Computed values

orthorhombic Ca₂GeSe₃ in Immm, orthorhombic was studied in r2SCAN+rVV10, where its distance between the nearest germanium and selenium atoms equals 2.87 Å and its distance between the nearest calcium and selenium atoms equals 2.91 Å. Within r²SCAN, tetragonal Bi₄Ti₅ in I4/m, tetragonal is found to have a distance between the nearest titanium and bismuth atoms of 2.88 Å and a first-neighbor distance r(Ti–Ti) of 2.99 Å. trigonal Br₈Cs₃Cu₂Mn in P3̄m1, trigonal was studied in r2SCAN+U+rVV10, where its distance between the nearest copper and bromine atoms equals 2.30 Å, its distance between the nearest manganese and bromine atoms equals 2.66 Å and its distance between the nearest cesium and bromine atoms equals 3.42 Å. CaAgPaS4 in Imma was studied in r2SCAN+rVV10, where its distance between the nearest silver and sulfur atoms equals 2.54 Å, its distance between the nearest protactinium and sulfur atoms equals 2.58 Å and its distance between the nearest calcium and sulfur atoms equals 2.78 Å. Within r²SCAN, monoclinic I₂O₈U in P2₁/c, monoclinic is found to have a distance between the nearest iodine and oxygen atoms of 1.79 Å and a distance between the nearest uranium and oxygen atoms of 1.79 Å. tetragonal AlGe₂LaPt in I4mm, tetragonal was studied in r²SCAN, where its distance between the nearest platinum and aluminum atoms equals 2.42 Å, its distance between the nearest platinum and germanium atoms equals 2.53 Å and its distance between the nearest lanthanum and germanium atoms equals 3.32 Å. monoclinic B₂F₉O₆Tm₅ in C2/c, monoclinic was studied in r²SCAN, where its distance between the nearest boron and oxygen atoms equals 1.36 Å and its distance between the nearest thulium and fluorine atoms equals 2.16 Å. HfRuAl3 in Pm-3m was studied in r²SCAN, where its distance between the nearest ruthenium and aluminum atoms equals 2.59 Å, its first-neighbor distance r(Al–Al) equals 2.66 Å and its distance between the nearest hafnium and aluminum atoms equals 2.85 Å. orthorhombic MgPdSn in Pnma, orthorhombic was studied in r²SCAN, where its distance between the nearest palladium and tin atoms equals 2.65 Å and its distance between the nearest magnesium and palladium atoms equals 2.77 Å. Within r2SCAN+U, tetragonal F₈Fr₂U in I4/mmm, tetragonal is found to have a distance between the nearest uranium and fluorine atoms of 2.12 Å and a distance between the nearest francium and fluorine atoms of 3.13 Å. cubic Al₁₂La₄Pd in Im3̄m, cubic was studied in r²SCAN, where its distance between the nearest palladium and aluminum atoms equals 2.63 Å, its first-neighbor distance r(Al–Al) equals 2.89 Å and its distance between the nearest lanthanum and aluminum atoms equals 3.16 Å. Within r2SCAN+rVV10, orthorhombic F₅HgSc in Immm, orthorhombic is found to have a distance between the nearest scandium and fluorine atoms of 2.00 Å and a distance between the nearest mercury and fluorine atoms of 2.12 Å. Na3Mn3CrSe8 in R-3m was studied in r²SCAN, where its distance between the nearest chromium and selenium atoms equals 2.55 Å, its distance between the nearest manganese and selenium atoms equals 2.56 Å and its distance between the nearest sodium and selenium atoms equals 2.95 Å. monoclinic C₁₁H₆N₂O in P2₁/c, monoclinic was studied in r2SCAN+rVV10, where its distance between the nearest carbon and hydrogen atoms equals 1.07 Å, its distance between the nearest carbon and nitrogen atoms equals 1.16 Å, its first-neighbor distance r(C–C) equals 1.20 Å and its distance between the nearest carbon and oxygen atoms equals 1.34 Å. Within r2SCAN+U+rVV10, triclinic C₄H₁₄N₂O₁₀S₂V in P1̄, triclinic is found to have a distance between the nearest hydrogen and oxygen atoms of 0.99 Å, a distance between the nearest nitrogen and hydrogen atoms of 1.03 Å, a distance between the nearest hydrogen and carbon atoms of 1.08 Å, a distance between the nearest oxygen and sulfur atoms of 1.45 Å and a distance between the nearest vanadium and oxygen atoms of 1.58 Å. Within r2SCAN+rVV10, orthorhombic Ag₂CsI₄Tl in I222, orthorhombic is found to have a distance between the nearest silver and iodine atoms of 2.65 Å, a distance between the nearest thallium and iodine atoms of 3.47 Å and a distance between the nearest cesium and iodine atoms of 3.73 Å. Within r²SCAN, monoclinic OPdSc₂ in C2/m, monoclinic is found to have a distance between the nearest scandium and oxygen atoms of 2.06 Å and a distance between the nearest scandium and palladium atoms of 2.71 Å. tetragonal Ga₄LaY₃ in P4/mmm, tetragonal was studied in r²SCAN, where its distance between the nearest yttrium and gallium atoms equals 3.08 Å and its distance between the nearest lanthanum and gallium atoms equals 3.19 Å. rhombohedral Ge₆InTe₈ in R3̄, rhombohedral was studied in r2SCAN+rVV10, where its distance between the nearest germanium and tellurium atoms equals 2.68 Å and its distance between the nearest indium and tellurium atoms equals 2.98 Å. Within r²SCAN, trigonal CCrGaNb in P3̄m1, trigonal is found to have a distance between the nearest chromium and carbon atoms of 2.03 Å, a distance between the nearest niobium and carbon atoms of 2.17 Å and a distance between the nearest chromium and gallium atoms of 2.74 Å. Within r²SCAN, tetragonal AsCaCo₂Ge in I4mm, tetragonal is found to have a distance between the nearest cobalt and arsenic atoms of 2.32 Å, a distance between the nearest cobalt and germanium atoms of 2.32 Å and a distance between the nearest calcium and arsenic atoms of 3.12 Å. monoclinic Bi₂SeSn in P2₁/m, monoclinic was studied in r2SCAN+rVV10, where its distance between the nearest tin and selenium atoms equals 2.73 Å and its first-neighbor distance r(Bi–Bi) equals 3.04 Å. Within r²SCAN, cubic Er₃Pd₈Sb₄ in Fm3̄m, cubic is found to have a distance between the nearest palladium and antimony atoms of 2.68 Å and a distance between the nearest erbium and antimony atoms of 2.97 Å. Within r²SCAN, CaMg2Rh3O8 in R3m is found to have a distance between the nearest rhodium and oxygen atoms of 2.00 Å, a distance between the nearest magnesium and oxygen atoms of 2.03 Å and a distance between the nearest calcium and oxygen atoms of 2.14 Å.